Nb (niobium) (space group Im-3m, No. 229), Cr on a lattice site; RPBE on r2SCAN geometries (remark: not checked against measurements); dissolution energy of Cr, referenced to bulk Cr 0.50 eV
the gas-phase dissociative electron attachment e⁻ + Fe(CO)4(NCMe) → Fe(CO)3(NCMe)⁻ (rearranged) + CO, NCMe: acetonitrile; B2GP-PLYP-D3(BJ)//ωB97X-D3(BJ) (remark: not checked against measurements; the double hybrid and the other functionals disagree; spin-contaminated); thermochemical threshold at 0 K 1.72 eV
interstitial H in amorphous In-Nb oxide (In:Nb = 5:1), mean over sites; HSE06 (relaxed in HSE06) (remark: a learned potential made the glass; not checked against measurements; the RPA puts such levels lower in energy; single trapped electrons weren't searched, and may be lower in hybrids; some of its traps are shallow in r2SCAN, and may ionise in a larger cell); (−/+) thermodynamic transition level below the conduction band edge -0.45 eV; trap depth below E_C of the (+1/-1) level, after any downhill migration hop in each charge state -0.41 eV
Rh at an Ti site in a-Ti42C17N41, averaged over sites; RPBE on r2SCAN geometries (remark: not checked against measurements; a learned potential made the glass; only 1 site gave a value; sites were chosen for an easy hop of the host's atom); impurity–vacancy binding energy with a neighboring V_Ti (positive values mean attraction) 0.54 eV; E_a(vacancy hop) − E_a(Ti self-hop), from barrier difference minus vacancy binding -0.63 eV
Si (silicon) (space group Fd-3m, No. 227), interstitial gallium atom at a 90° Shockley partial dislocation, Burgers vector 1/6⟨112⟩, line along ⟨110⟩, glide plane (111), core structure: glide set, with the double-period reconstruction, one defect per 15.4 Å of line; r2SCAN (remark: this method missed its lab check); dislocation binding energy of the defect with charge +1, positive if attractive 1.21 eV
tetragonal magnesium fluoride, Br on the F site; DD-RSH-CAM (remark: the carriers may be the host's own; a charge may not be stable; a further charge may be stable); highest stable charge state 5 e
wurtzite aluminum nitride (space group P63mc, No. 186), Mg on the Al site complexed with Si on the Al site, charge +1, spin 1/2, about C1 symmetry, nucleus: N with 4 Al at 1.89 to 1.90 Å, 2.91 Å from the atom with the most spin; HSE06; isotropic part of the nitrogen-14 hyperfine tensor 2.48 MHz; ¹⁴N anisotropic hyperfine constant b (A∥ = a + 2b) 3.27 MHz; ¹⁴N nuclear quadrupole coupling constant 0.40 MHz; electric field gradient asymmetry parameter 0.21; integrated spin magnetization in the atom's Voronoi volume 0.058 electrons; l = 0 projected spin population in the atom's PAW sphere 0.002 electrons
orthorhombic antimony selenide, interstitial Ta atom; r2SCAN+rVV10 (remark: this charge state isn't settled); closest tantalum–selenium distance, charge state +5 2.41 Å; closest tantalum–selenium distance, charge state -1 2.38 Å
SiO2 on Si(001) under 1.5% biaxial tension, Si atom (bonded to 1 H at 1.68 Å and 4 Si at 2.35 to 2.51 Å; bonded to the added H; 7.8 Å into the Si from the other interface) at interstitial H (charge -1; 8.8 Å into the Si from the interface) in a stack; HSE06 ΔSCF (remark: atoms' shifts narrowly missed their lab check; one small model of the interface; the frozen core made Si's shifts 12% too large in test molecules); defect-induced shift in the Si 2p binding energy of the same atom -0.46 eV
VN (vanadium nitride) (space group P-6m2, No. 187), vacancy-assisted Mn migration, on the N sublattice, in a pair with one N vacancy; RPBE on r2SCAN geometries (remark: not checked against measurements; a lower path may be missing; activation energies built on it missed their lab check); migration barrier within the (001) plane 3.03 eV; upper bound on the 3D migration barrier 3.71 eV; highest saddle-point energy for solute jumps, relative to the most stable solute–vacancy pair 1.54 eV
reaction Mo(CH2CHCH2)Cp(CO)2* → MoCp(CO)2* + CH2CHCH2* on Mo(110) precovered with 4.6 O per nm², 1.75 nm² of surface per periodic cell; rev-vdW-DF2 (remark: this method missed its lab check on clean surfaces' barriers); transition-state energy relative to the adsorbed reactant 0.46 eV
NbAs (niobium arsenide) (space group I41md, No. 109), freestanding (112) thin film (t = 1.13 nm), 10 atomic layers thick, different top and bottom surfaces, ordered adsorption of F (3.2 atoms/nm²) on the Nb-terminated top only, conduction along [1-10] at 300 K, resolved by projecting onto atom-centered spheres; r2SCAN (remark: magnetic here, unlike the bulk, perhaps spuriously; functionals differ widely on its moments; very sensitive to the Fermi level); fraction of the ballistic conductance carried by the adsorbed F atoms 0.8 %; ballistic conductance projected onto layer 1 from the top (Nb), normalised to the total 34.6 %; ballistic conductance projected onto layer 2 from the top (As), normalised to the total 4.7 %; ballistic conductance projected onto layer 3 from the top (Nb), normalised to the total 9.9 %; ballistic conductance projected onto layer 4 from the top (As), normalised to the total 1.0 %; ballistic conductance projected onto layer 5 from the top (Nb), normalised to the total 8.5 %
amorphous In-Ga oxide (In:Ga = 1:2), O atom (bonded to 1 In and 2 Ga; 3.27 Å from the defect) at interstitial H (charge -1; as H on metal; nearest metals Ga at 1.7 Å, In at 1.9 Å, Ga at 3.0 Å, Ga at 3.3 Å and In at 3.3 Å); LAK on r2SCAN geometries (remark: such values missed their lab check; a learned potential made the glass; usually not the lowest form at this charge); oxygen-17 quadrupolar coupling C_Q 4.65 MHz
CH2N* → CH2* + N* on the Al-terminated NiAl(100) surface; harmonic transition-state theory on rev-vdW-DF2 (remark: this method missed its lab check on barriers); log10 k_f(200 °C) in s⁻¹ 0.1; log10 k_f(300 °C) in s⁻¹ 2.5; log10 k_f(400 °C) in s⁻¹ 4.1; log10 of the reverse reaction rate per site in s⁻¹ at unit coverages and 300 °C -7.4
4H-silicon carbide (space group P63mc, No. 186), B on the C site complexed with S on the C site, most stable configuration of each charge state; HSE06 (remark: its two charges lie on unlike sites or axes; not checked against measurements); thermodynamic transition level ε(+1/0) relative to the valence band maximum at a hydrostatic volumetric strain of -1.5% 2.874 eV; thermodynamic transition level ε(+1/0) relative to the valence band maximum at a hydrostatic volumetric strain of +1.5% 2.842 eV; Fermi level above E_V at which the stable charge state changes between +1 and 0, with -2% biaxial strain in the (001) plane 2.805 eV; Fermi level above E_V at which the stable charge state changes between +1 and 0, with +2% biaxial strain in the (001) plane 2.696 eV; Fermi level above E_V at which the stable charge state changes between +1 and 0, for the lowest-energy defect orientation at -1% strain under uniaxial stress along [100] 2.788 eV; Fermi level above E_V at which the stable charge state changes between +1 and 0, for the lowest-energy defect orientation at +1% strain under uniaxial stress along [100] 2.801 eV
reaction 1/2 [ScBr3]2(g) + 5/2 SiH3N(CH3)2(g) → ScSi(s) + 5/2 CH3NCH2(g) + 3/2 SiBr2(g) + 5 H2(g); optB88-vdW//rev-vdW-DF2 (remark: this method missed its lab check, putting depositions too far uphill); reaction energy (electronic) 7.02 eV; reaction free energy at 200 °C with each gas at 1 bar 2.72 eV; reaction free energy at 300 °C with each gas at 1 bar 1.97 eV; reaction free energy at 400 °C with each gas at 1 bar 1.20 eV
wurtzite GaN (space group P63mc), In on Ga's site next to Zn on Ga's site, charge 0, spin 1/2, about Cs symmetry, nucleus: Ga with 4 N at 1.93 to 1.96 Å, 5.04 Å from the atom with the most spin, mean of 2 alike; DD-PBE0 on HSE06 geometries; ⁶⁹Ga quadrupole coupling constant -5.56 MHz; integrated spin magnetization in the atom's Voronoi volume 0.002 electrons
an interstitial N2 molecule in amorphous Ga-Zn oxide (Ga:Zn = 1:1), mean over sites beside voids; HSE06 (relaxed in HSE06) (remark: a learned potential made the glass; not checked against measurements; a lower hop is often missed; one hop doesn't show how mobile it is); lowest single-hop migration barrier of N2 in charge state 0 1.54 eV
monoclinic zirconia, Cl on the O site complexed with Nb on the Zr site, charge +1, spin 1/2, on the O site with 3 Zr at a mean 2.09 Å, about C1 symmetry, nucleus: Cl with 1 Nb at 2.37 Å, 2 Zr at 2.45 to 2.62 Å and 3 O at 2.63 to 2.70 Å, part of the defect, 2.37 Å from the atom with the most spin; HSE06; integrated spin magnetization in the atom's Voronoi volume 0.023 electrons; l = 0 projected spin population in the atom's PAW sphere -0.001 electrons; integrated p spin density inside the atomic PAW sphere -0.003 electrons; d-projected spin magnetization within the atom's PAW sphere 0.006 electrons
gaseous Zn(C2H5)2, 10 Pa partial pressure, N2 buffer gas at 100 Pa; unimolecular rate theory on ωB97M(2)//PBE0-D3(BJ) (remark: the same calculation in ωB97M-V missed its lab check on main-group rates; faster routes may be missing); common logarithm of the total one-step unimolecular decomposition rate constant, in s⁻¹, at 100 °C -14.5; common logarithm of the total one-step unimolecular decomposition rate constant, in s⁻¹, at 200 °C -8.7; common logarithm of the total one-step unimolecular decomposition rate constant, in s⁻¹, at 300 °C -4.9; common logarithm of the total one-step unimolecular decomposition rate constant, in s⁻¹, at 400 °C -2.1; onset temperature of one-step unimolecular decomposition, criterion k_tot = 0.01 s⁻¹ 400 °C
the reaction SiBr* + H* → HBr* + Si* on Mo/Si-terminated tetragonal MoSi2(110); r2SCAN+rVV10//rev-vdW-DF2 (remark: not checked against measurements); reaction energy for separately adsorbed reactants and products 0.77 eV
indium zinc oxide (amorphous, 5 In per 1 Zn), O atom (bonded to 2 In and 1 Zn; 3.63 Å from the defect) at an O vacancy holding one H (charge +1; as H on metal; the missing O was bonded to 4 In; nearest metals In at 2.0 Å, In at 2.4 Å, In at 2.5 Å, In at 2.7 Å and Zn at 3.1 Å); r2SCAN (remark: such values missed their lab check; a learned potential made the glass); oxygen-17 quadrupolar coupling C_Q 5.15 MHz; quadrupolar asymmetry parameter η_Q 0.52
Cu(100) + 15.8 F/nm² (adsorbed on the bare surface), reaction F(g) → F(surface), simulation cell with a 1.01 nm² cross-section parallel to the surface; rev-vdW-DF2//r2SCAN+rVV10 (remark: r2SCAN+rVV10 missed its lab check; a rebuilt layer, which a real surface needn't reach); integral reaction energy at this coverage, averaged from zero coverage -3.80 eV
anatase TiO2 (I41/amd) with Ta on 1.56% of the Ti sites (4.6×10²⁰ cm⁻³), periodic array of neutral dopants, at the undoped r2SCAN lattice, no spin-orbit coupling; r2SCAN (remark: not checked against measurements); impurity potential seen by electrons 0.12 eV from E_C at a crystal momentum transfer of 0.66 Å⁻¹ (rms matrix element × V_cell) 5 eV Å³
hydroxylated (101) surface of α-cristobalite SiO2, 4.9 OH nm⁻², all single silanols, reaction O-ZnMe* + O3 → O-Zn(OOOMe)* (oxidant's insertion; following O-H* + ZnMe2 → O-ZnMe* + CH4; the grafted Zn is bonded to one O of the surface), cell cross-section 1.63 nm² parallel to the surface; r2SCAN+rVV10 (remark: not checked against measurements; its electronic state is in doubt; the surface has already gained unpaired spins); adsorption energy prior to reaction, negative for binding -0.99 eV
a shorted capacitor of wurtzite Al0.67Sc0.33N (0001) between Ti-ended TiN(111) electrodes, 8 cation planes thick, ordered alloy with zigzag chains of the rarer cation, rock-salt TiN strained to fit the film, single domain, with In in place of all the outermost cations at its top interface, polarized away from the top interface; PBEsol on r2SCAN+rVV10 geometries (remark: not checked against measurements; the electrode is strained by up to 5.6%; an interface reacted); out-of-plane electric field in the film (negative when opposite to the polarization) -1.2 MV/cm
bixbyite In2O3 (space group Ia-3), Rh on In's site, on the In site with 6 O neighbours at a mean 2.18 Å, net spin 1 μB at charge +1 and 0 μB at charge 0; HSE06 (remark: the host also self-traps holes; such barriers missed their lab check, and real ones can be far lower); ΔE_b for hole capture, q = 0 (classical, from potential energy curves along the configuration coordinate) 0.26 eV; hole capture barrier from Marcus theory (initial charge state 0) 0.19 eV
aqueous [Ga(C5H7O2)2(H2O)2]⁺ ion, octahedral, singlet, ligand bound by 4 carbonyl O; ligand, in any protonation state: acetylacetonate; B3LYP-D4/C-PCM with no outer waters; shortest bond length from Ga to the ligand's carbonyl O 1.936 Å; longest bond length from Ga to the ligand's carbonyl O 1.952 Å; bond length R(Ga–OH₂) 2.080 Å
amorphous In-Zn oxide (In:Zn = 1:3), O atom (neighbours Zn at 1.93 Å (which has 4 O), Zn at 1.97 Å (4 O), Zn at 1.98 Å (4 O), Zn at 2.40 Å (4 O); 2.7 Å from the defect) at an O vacancy holding one H (charge +1; as H on metal; the missing O was bonded to 4 Zn; nearest metals Zn at 1.9 Å, Zn at 2.0 Å, Zn at 2.0 Å, Zn at 3.0 Å and Zn at 3.5 Å); r2SCAN ΔSCF (remark: not checked against measurements; a learned potential made the glass; without the cell's charged background, about 0.2 eV higher per unit of positive charge); O 1s BE shift vs. mean O BE of the defect-free film 0.15 eV
monoclinic gallium oxide, Li on the Ga site complexed with S on the O site, q = -2, sites: O (3 Ga at 1.84–1.94 Å) and Ga (4 O at 1.84–1.87 Å); r2SCAN (remark: such values missed their lab check, which had only other elements); initial-state Ga 2p core-level binding-energy shift relative to the perfect crystal, averaged over 2 atoms 2.9 Å from the defect center -0.51 eV; initial-state Ga 2p core-level binding-energy shift relative to the perfect crystal, averaged over 2 atoms 3.0 Å from the defect center -0.94 eV; initial-state Ga 2p core-level binding-energy shift relative to the perfect crystal, averaged over 2 atoms 3.7 Å from the defect center -0.56 eV; initial-state Ga 2p core-level binding-energy shift relative to the perfect crystal, averaged over 2 atoms 3.8 Å from the defect center -0.81 eV
indium zinc oxide (amorphous, 1 In per 2 Zn), O atom (bonded to 2 In and 2 Zn; 3.16 Å from the defect) at an O vacancy holding two H (charge 0; as two H on metals; the missing O was bonded to 2 In and 2 Zn; nearest metals In at 2.1 Å, Zn at 2.2 Å, Zn at 2.4 Å, In at 2.8 Å and Zn at 3.0 Å); r2SCAN (remark: not checked against measurements; a learned potential made the glass; includes a lasting rearrangement of the glass; with the core hole its sign may differ); initial-state chemical shift of the O 1s binding energy from its mean in the defect-free film 0.19 eV; initial-state O 1s core-level binding energy shift relative to the same atom in the defect-free structure 0.13 eV
decomposition of chemisorbed or physisorbed Si3H8 to surface-bound SiH3SiH2SiH2 and H on Si/Ti-terminated Ti5Si3(0001); RPBE//rev-vdW-DF2 (remark: the program warned about an electronic state; it probably has a faster way to split); transition-state energy relative to the adsorbed reactant 0.47 eV; apparent activation barrier, referenced to the gas-phase reactant -1.00 eV